Calculated properties

Within r2SCAN molecular dynamics, one impact of a neutral 15 eV He atom on bare (100) face of W (incident along the normal, on a line that passes 1.87 Å from W at the top and 1.94 Å from W at the top, slab at 0 K) (remark: one trajectory, not a mean) is found to have a largest depth attained by He along the inward normal from the uppermost host atom (negative above it) of 0.41 angstrom, a minimum projectile–W distance along the trajectory of 1.15 angstrom and a largest recoil energy imparted to any one tungsten atom of the target of 0.98 eV.